{"formula": "Ru(PF2)(PF3)2* fragmentation step giving Ru(PF2)(PF3)* + PF3* on an Ru(0001) slab", "xc": "harmonic transition-state theory on r2SCAN+rVV10//rev-vdW-DF2", "remark": "the same calculation in rev-vdW-DF2 missed its lab check on barriers; an earlier saddle may be higher", "log10 of the forward rate constant in s⁻¹ (200 °C)": 9.5, "log10 of the forward rate constant in s⁻¹ (300 °C)": 10.0, "log10 of the forward rate constant in s⁻¹ (400 °C)": 10.4, "log10 of the backward rate constant in s⁻¹ (300 °C, per site at unit coverages)": 5.8}
{"formula": "SiCl3CH3* → SiCl2CH3* + Cl* on Ni(111)", "xc": "harmonic transition-state theory on optB88-vdW//rev-vdW-DF2", "remark": "the same calculation in rev-vdW-DF2 missed its lab check on barriers", "log10 of the forward rate constant in s⁻¹ (200 °C)": 7.4, "log10 of the forward rate constant in s⁻¹ (300 °C)": 8.2, "log10 of the forward rate constant in s⁻¹ (400 °C)": 8.8, "log10 of the backward rate constant in s⁻¹ (300 °C, per site at unit coverages)": -2.5, "log10 of the reaction probability per collision from the gas (300 °C)": -2.8}
{"formula": "reaction Rh(EtCp)(chd)* + O* → Rh(chd)* + cyclo[C(CH2CH3)(O)CHCHCHCH]* on Rh(211)", "case": "chd: 1,3-cyclohexadiene", "xc": "harmonic transition-state theory on RPBE//rev-vdW-DF2", "remark": "a much lower path may exist; only an estimate, as no saddle converged", "log10 of the forward rate constant in s⁻¹ (200 °C, per site at unit coverages)": -9.2, "log10 of the forward rate constant in s⁻¹ (300 °C, per site at unit coverages)": -5.2, "log10 of the forward rate constant in s⁻¹ (400 °C, per site at unit coverages)": -2.4, "log10 of the backward rate constant in s⁻¹ (300 °C, per site at unit coverages)": -11.2}
{"formula": "CH3CH(CH3)O* → CH3C(CH3)O* + H* on Mo(110)", "xc": "harmonic transition-state theory on r2SCAN+rVV10//rev-vdW-DF2", "remark": "the same calculation in rev-vdW-DF2 missed its lab check on barriers", "log10 of the forward rate constant in s⁻¹ (200 °C)": 5.6, "log10 of the forward rate constant in s⁻¹ (300 °C)": 6.9, "log10 of the forward rate constant in s⁻¹ (400 °C)": 7.8, "log10 of the backward rate constant in s⁻¹ (300 °C, per site at unit coverages)": 5.5}